Calculated properties

The reaction MoCl5 → MoCl5* (between the inhibitors) at a full inhibitor layer of FC6H4NH2 (bound by FC6H4NH2 → C6H5NF* + ½ H2; 2.7 per nm²) on bare W(110) slab (1.48 nm² cell, gas at 10 Pa) was studied in transition-state theory on optB88-vdW//r2SCAN+rVV10 (remark: not checked against measurements; each molecule is taken to wait as the bound ion; from a constrained structure, not a true saddle; the adsorbed precursor is ionized, so this holds only at about one per cell; the inhibitors move aside, over an unknown barrier; the top may be a constrained point on the way into the layer; with estimated vibrations), where its Arrhenius activation energy for reaction from the adsorbed state (400 °C) equals 2.12 eV and its log10 of the forward rate constant from the adsorbed state (s⁻¹) at 400 °C equals -4.1.
Within transition-state theory on HSE06-D3(BJ)//r2SCAN+rVV10, the reaction [C6H5O]* + MoO2Cl2 → Cl* + [C6H5O]MoO2Cl at a full inhibitor layer of phenol (bound by phenol + OH* → C6H5O* + H2O; 4.1 per nm²) on a-SiO2 (4.1 OH/nm²) (1.45 nm² cell, gas at 10 Pa) (remark: not checked against measurements; one patch of a glass that a learned potential made; the slab has a lower form; with estimated vibrations) is found to have an Arrhenius activation energy for reaction from the adsorbed state (400 °C) of 2.28 eV, a log10 of the forward rate constant from the adsorbed state (s⁻¹) at 400 °C of -4.7, a log10 of the back-reaction rate constant in s⁻¹ at 400 °C of 3.8 and a log10 of the reactive uptake coefficient at 400 °C of -17.6.
The reaction C11H19O2* + H2O → Hthd + OH* at a full inhibitor layer of 2,2,6,6-tetramethyl-3,5-heptanedione (enol) (bound by Hthd + OH* → C11H19O2* + H2O; 1.7 per nm²) on a-HfO2 (6.7 OH/nm²) (1.19 nm² cell, gas at 10 Pa) was studied in transition-state theory on r2SCAN+rVV10 (remark: this method missed its lab check on layers' densities and losses; crowded by its periodic images; one patch of a glass that a learned potential made), where its Arrhenius activation energy for reaction from the adsorbed state (250 °C) equals 1.86 eV, its base-10 logarithm of the Arrhenius A factor for reaction from the adsorbed precursor state in s⁻¹ at 250 °C equals 13.1, its log10 of the forward rate constant from the adsorbed state (s⁻¹) at 250 °C equals -4.8, its log10 of the back-reaction rate constant in s⁻¹ at 250 °C equals 12.4 and its log10 of the reactive uptake coefficient at 250 °C equals -11.5.
The reaction Cu(dmap)2 → Cu(dmap)* + dmap* (Cu(dmap)2 = bis(1-dimethylamino-2-propoxo)copper) on bare Cu(111) (1.48 nm² cell, gas at 10 Pa) was studied in transition-state theory on optB88-vdW//r2SCAN+rVV10 (remark: r2SCAN+rVV10 missed its lab check on sticking probabilities; a higher saddle may lie on the way; a lower, reacted state exists), where its Arrhenius activation energy for reaction from the adsorbed state (250 °C) equals 0.56 eV, its log10 of the forward rate constant from the adsorbed state (s⁻¹) at 250 °C equals 7.5, its log10 of the back-reaction rate constant in s⁻¹ at 250 °C equals 5.1 and its base-10 logarithm of the per-site forward rate in s⁻¹ at 250 °C, assuming no reverse reaction equals 4.1.
The reaction O-H* + MoO2(acac)2 → O-MoO2(acac)* + Hacac (MoO2(acac)2 = bis(acetylacetonato)dioxomolybdenum) on O-terminated TiN(111) with 1 ML O on the sites of the next N layer and H on 1/3 of the O atoms (1.62 nm² cell, gas at 10 Pa) was studied in transition-state theory on r2SCAN+rVV10 (remark: this method missed its lab check on sticking probabilities; a structure isn't fully relaxed; includes a rearrangement of the surface; other bonds change too; the path was followed in a higher electronic state), where its Arrhenius activation energy for reaction from the adsorbed state (250 °C) equals 1.65 eV, its base-10 logarithm of the Arrhenius A factor for reaction from the adsorbed precursor state in s⁻¹ at 250 °C equals 13.0 and its log10 of the forward rate constant from the adsorbed state (s⁻¹) at 250 °C equals -2.9.
Within transition-state theory on optB88-vdW//r2SCAN+rVV10, the reaction MoCl5 → MoCl4* + Cl* on bare Ru(10-10) slab (0.92 nm² cell, gas at 10 Pa) (remark: r2SCAN+rVV10 missed its lab check on sticking probabilities; its electronic state is in doubt; r2SCAN+rVV10's magnetism here may be an artefact) is found to have an Arrhenius activation energy for reaction from the adsorbed state (250 °C) of 0.21 eV, a log10 of the forward rate constant from the adsorbed state (s⁻¹) at 250 °C of 10.8 and a log10 of the reactive uptake coefficient at 250 °C of 0.0.